First-principles data

the reaction MoBr4* + SiCl3* → MoBr3* + SiBrCl3* on Si-terminated tetragonal MoSi2(112) by harmonic transition-state theory on rev-vdW-DF2 (remark: this method missed its lab check on barriers; close to its periodic image, so may depend on the cell's size; further bonds break past the saddle) -> 200 °C forward rate constant per site at unit coverages, log10(k/s⁻¹) -2.8, 300 °C forward rate constant per site at unit coverages, log10(k/s⁻¹) -0.1, 400 °C forward rate constant per site at unit coverages, log10(k/s⁻¹) 1.7, log10 of the backward rate constant in site⁻¹ s⁻¹ at 300 °C and unit coverages -4.3
NiAl(110), Al/Ni-terminated: CCHCHC* → 2 CHC* by harmonic transition-state theory on optB88-vdW//rev-vdW-DF2 (remark: the same calculation in rev-vdW-DF2 missed its lab check on barriers) -> log10 k_fwd (s⁻¹) at 200 °C -2.0, log10 k_fwd (s⁻¹) at 300 °C 0.6, log10 k_fwd (s⁻¹) at 400 °C 2.4, log10 of the backward rate constant in site⁻¹ s⁻¹ at 300 °C and unit coverages 2.6
Si2H6* + F* → SiH3SiH2* + HF* on Si-terminated TaSi2(10-12) by harmonic transition-state theory on rev-vdW-DF2 (remark: this method missed its lab check on barriers; an adsorbate has partly split; a lower path, on which other bonds change too, may exist; a much lower path may exist) -> 200 °C forward rate constant per site at unit coverages, log10(k/s⁻¹) -9.2, 300 °C forward rate constant per site at unit coverages, log10(k/s⁻¹) -5.0, 400 °C forward rate constant per site at unit coverages, log10(k/s⁻¹) -2.0
reaction SiCH3* → CH3* + Si* on Si-terminated C54-TiSi2(111) by harmonic transition-state theory on optB88-vdW//rev-vdW-DF2 (remark: the same calculation in rev-vdW-DF2 missed its lab check on barriers; the surface itself rearranges) -> log10 k_fwd (s⁻¹) at 200 °C -1.2, log10 k_fwd (s⁻¹) at 300 °C 1.2, log10 k_fwd (s⁻¹) at 400 °C 2.9, log10 of the backward rate constant in site⁻¹ s⁻¹ at 300 °C and unit coverages 4.3
the reaction hfac* → CF3CCHC(CF3)O* + O* on Al-terminated θ-CuAl2(001), hfac: hexafluoroacetylacetonate by harmonic transition-state theory on optB88-vdW//rev-vdW-DF2 (remark: the same calculation in rev-vdW-DF2 missed its lab check on barriers; the surface itself rearranges) -> log10 k_fwd (s⁻¹) at 200 °C 11.3, log10 k_fwd (s⁻¹) at 300 °C 11.6, log10 k_fwd (s⁻¹) at 400 °C 11.9, log10 of the backward rate constant in site⁻¹ s⁻¹ at 300 °C and unit coverages -0.5
ligand dissociation (Al(N(CH3)2)3F* → Al(N(CH3)2)2F* + N(CH3)2*) on the Al/Ir termination of IrAl(110) by harmonic transition-state theory on RPBE//rev-vdW-DF2 -> log10 k_fwd (s⁻¹) at 200 °C 10.8, log10 k_fwd (s⁻¹) at 300 °C 11.2, log10 k_fwd (s⁻¹) at 400 °C 11.5, log10 of the backward rate constant in site⁻¹ s⁻¹ at 300 °C and unit coverages 2.7
dissociation of adsorbed SiClF2 into SiClF* and F* on Si-terminated CoSi2(111) by harmonic transition-state theory on r2SCAN+rVV10//rev-vdW-DF2 (remark: the same calculation in rev-vdW-DF2 missed its lab check on barriers) -> log10 k_fwd (s⁻¹) at 200 °C 6.5, log10 k_fwd (s⁻¹) at 300 °C 7.6, log10 k_fwd (s⁻¹) at 400 °C 8.3, log10 of the backward rate constant in site⁻¹ s⁻¹ at 300 °C and unit coverages 10.7
Al–acac bond breaking (Al(acac)I* → AlI* + acac*) on the Al/Sc-terminated Al3Sc(111) slab, acac: acetylacetonate by harmonic transition-state theory on rev-vdW-DF2 (remark: this method missed its lab check on barriers; DFT didn't follow the whole path) -> log10 k_fwd (s⁻¹) at 200 °C 4.6, log10 k_fwd (s⁻¹) at 300 °C 6.3, log10 k_fwd (s⁻¹) at 400 °C 7.5, log10 of the backward rate constant in site⁻¹ s⁻¹ at 300 °C and unit coverages 7.9
MoO(NH2)Cl4(a) + H(a) → MoO(NH2)Cl3(a) + HCl(a) step on a β-Mo2N(001) slab with both Mo and N in the terminating layer by harmonic transition-state theory on optB88-vdW//rev-vdW-DF2 (remark: the same calculation in rev-vdW-DF2 missed its lab check on barriers; a much lower path may exist; only an estimate, as no saddle converged) -> 200 °C forward rate constant per site at unit coverages, log10(k/s⁻¹) 0.5, 300 °C forward rate constant per site at unit coverages, log10(k/s⁻¹) 2.9, 400 °C forward rate constant per site at unit coverages, log10(k/s⁻¹) 4.6, log10 of the backward rate constant in site⁻¹ s⁻¹ at 300 °C and unit coverages -3.1
dissociation of adsorbed SiCl2F into SiCl2* and F* on Si-terminated t-WSi2(112) (tetragonal) by harmonic transition-state theory on rev-vdW-DF2 (remark: this method missed its lab check on barriers) -> log10 k_fwd (s⁻¹) at 200 °C 3.7, log10 k_fwd (s⁻¹) at 300 °C 5.2, log10 k_fwd (s⁻¹) at 400 °C 6.2, log10 of the backward rate constant in site⁻¹ s⁻¹ at 300 °C and unit coverages 2.8
the reaction ZnF* + H* → Zn* + HF* on Ru(0001) by harmonic transition-state theory on rev-vdW-DF2 (remark: this method missed its lab check on barriers; the saddle is only one stage's, and another may be higher; DFT didn't follow the whole path) -> 200 °C forward rate constant per site at unit coverages, log10(k/s⁻¹) 2.5, 300 °C forward rate constant per site at unit coverages, log10(k/s⁻¹) 4.3, 400 °C forward rate constant per site at unit coverages, log10(k/s⁻¹) 5.6, log10 of the backward rate constant in site⁻¹ s⁻¹ at 300 °C and unit coverages 12.2
the reaction SiIOC(CH3)(CHC(CH3)(O))* → SiOC(CH3)(CHC(CH3)(O))* + I* on Si-terminated MnP-type RhSi(011) (axes b < a < c) by harmonic transition-state theory on r2SCAN+rVV10//rev-vdW-DF2 (remark: the same calculation in rev-vdW-DF2 missed its lab check on barriers) -> log10 k_fwd (s⁻¹) at 200 °C 2.8, log10 k_fwd (s⁻¹) at 300 °C 4.5, log10 k_fwd (s⁻¹) at 400 °C 5.7, log10 of the backward rate constant in site⁻¹ s⁻¹ at 300 °C and unit coverages 9.0